Calculated properties

According to PBE, Ti2GaAl (P4/mmm) has an atomic volume of 16.0 Å^3/atom.
According to PBEsol, the (11-20) surface of Cd2SSe (P3m1) (8.4 Å film) has an electron affinity of 4.28 eV.
According to PBEsol+D3, the (11-20) surface of MgCd4Se5 (R3m) (6.5 Å film) (remark: doubtful: it includes the strain energy of another functional's geometry) has a specific surface energy of 0.59 J m-2.
At the AM05 level, the (110) surface of argutite (GeO2) (12.5 Å film) shows an E_vac − E_VBM of 7.72 eV.
According to r2SCAN, Sn substituting for In (site 2 of 3) in a sheet of AlIn3Se4 (1 in 9) has a unit-cell parameter a of 5.723 Å, a cell length b of 7.996 Å, a geometric thickness (center to center of the outermost atoms) of 3.664 Å, an average nearest-neighbor distance at the 4-coordinate dopant site of 2.775 Å and a per-atom area change ΔA/A_0 of 0.184 %.
According to PBEsol, the Ni2YSi2(100) surface (I4/mmm, no. 139) (7.9 Å film) has an electronic DOS in a window of about ±0.2 eV centered on the Fermi energy of 0.664 states/eV per atom.
According to PBE, Hf3C2N (Immm, no. 71) has an electronic DOS in a window of about ±0.4 eV centered on the Fermi energy of 0.182 states/eV per atom, an isotropically averaged Drude plasma energy of 5.701 eV, a direction-averaged resistivity scaling figure of merit (ρ_0λ) of 13.57 10⁻¹⁶ Ω m² and an E_mix (ref. HfN and HfC, both Fm-3m) of -67.29 meV/atom.
According to PBEsol, the Ta2ZrC3(100) surface (P2_1/m, no. 11) (5.5 Å film) has an E_vac − E_F of 3.60 eV.
According to HSE06, a thin (10-11)-oriented layer of Ti2O (about 11 Å thick, with Ag for the outermost Ti) has a computed bandgap energy of 0.00 eV.
According to PBEsol, P substituting for As in Ag3AsS3 (R3c) (1 in 4) has an energy of substitution of -0.04 eV.
At the PW91 level, a neutral vacant hafnium site (site 1 of 2) in ordered Hf0.75Zr0.25O2 (Pmm2, no. 25) (24-atom cell, from the pure elements) (remark: doubtful: it includes the strain energy of another functional's geometry) shows a formation energy of 15.83 eV.
At the PW91 level, the VTiO4(100) surface (Cmmm, no. 65) (6.5 Å film) (remark: doubtful: it includes the strain energy of another functional's geometry) shows a specific surface energy of 0.29 J m-2.
According to PBE, a thin (100)-oriented layer of FeNaAs (about 8 Å thick (on the ordered crystal's own axes), with Sn for the outermost As) has an electronic DOS in a window of about ±0.2 eV centered on the Fermi energy of 0.882 states/eV per atom, an electron spin polarization in an energy window around E_F of -23.23 % and a maximum site-projected spin moment of 2.159 μB.
According to PBE, lithium on the magnesium site (13-fold site) in AlMg (P2/m, no. 10) (5.56% Li) has an electronic DOS in a window of about ±0.4 eV centered on the Fermi energy of 0.392 states/eV per atom.
According to PBEsol, a neutral cobalt-on-iron antisite defect in Ni3Co3FeMn (R-3m, no. 166) (32-atom cell, from the pure elements) has a formation energy of 0.16 eV.
At the PBE level, the (001) surface of rock-salt YSb (Fm-3m) (12.4 Å film) shows an E_vac − E_F of 4.09 eV.